{"formula": "KNa2AsO4", "sg": "I-42m", "xc": "HSE06", "effective mass of electrons [m₀]": 0.45}
{"formula": "YInW2O8 (yttrium indium tungsten oxide)", "sg": "P-3m1", "xc": "PBEsol", "remark": "doubtful", "effective mass of electrons [m₀]": 1.43}
{"formula": "WMo2S5Se", "sg": "P3m1", "xc": "PBEsol+SOC", "effective mass of electrons [m₀]": 0.63}
{"formula": "Li2HgSnSeTe3", "sg": "Cm", "xc": "HSE06", "remark": "doubtful", "effective mass of electrons [m₀]": 0.15}
{"formula": "AuBS2", "sg": "I-42d", "xc": "LDA", "effective mass of electrons [m₀]": 0.24}
{"formula": "Ga5AlSb6 (gallium aluminum antimonide)", "sg": "P31m", "xc": "r²SCAN", "effective mass of electrons [m₀]": 0.05}
{"formula": "BaBi2Se4", "sg": "R-3m", "xc": "vdW-DF3-opt1", "effective mass of electrons [m₀]": 0.18}
{"formula": "CsCuTe (cesium copper telluride)", "sg": "P-6m2", "xc": "PBEsol", "effective mass of electrons [m₀]": 0.12}
{"formula": "ZnGe4O9", "sg": "C2", "xc": "r²SCAN+rVV10", "effective mass of electrons [m₀]": 0.29}
{"formula": "Cs2TiTeO6", "sg": "Fm-3m", "xc": "r²SCAN", "effective mass of electrons [m₀]": 0.44}
{"formula": "Al2Si2AsP", "sg": "Cm", "xc": "r²SCAN+D3(BJ)", "remark": "doubtful", "effective mass of electrons [m₀]": 0.34}
{"formula": "Cd4SSeTe2", "sg": "R3m", "xc": "r²SCAN", "effective mass of electrons [m₀]": 0.10}
{"formula": "K2CaCdP2", "sg": "P-4m2", "xc": "r²SCAN+rVV10", "effective mass of electrons [m₀]": 0.17}
{"formula": "SiSbTe3", "sg": "R-3", "xc": "optPBE-vdW", "effective mass of electrons [m₀]": 0.12}
{"formula": "Cu2ZnI4 (copper zinc iodide)", "sg": "P-42m", "xc": "HSE06", "effective mass of electrons [m₀]": 0.25}
{"formula": "CsK3Au2Sb2 (cesium potassium gold antimonide)", "sg": "Pm", "xc": "TASK", "effective mass of electrons [m₀]": 0.45}